At the HSE06 level, oxygen interstitial close to the amorphous Al2O3/amorphous In3GaZn2O8 interface (2.8 Å from interface 1 on the amorphous In3GaZn2O8 side, bonds to 1 In, 1 O, 1 Zn in charge state +2 and to 1 Al, 2 In, 1 Zn in charge state -2) (remark: one site in one model; one charge is only metastable; the glass itself may hold the carrier; not converged with the cell's size; its depth differs with its charge; this method missed its lab check) shows an ε(0/-1) − E_VBM, a-In3GaZn2O8 of 2.48 eV, a trap depth below the conduction band of amorphous In3GaZn2O8, 0/-1 transition of -0.21 eV, an ε(0/-1) − E_VBM, a-Al2O3 of 2.32 eV and a trap depth below the conduction band of amorphous Al2O3, 0/-1 transition of 3.12 eV.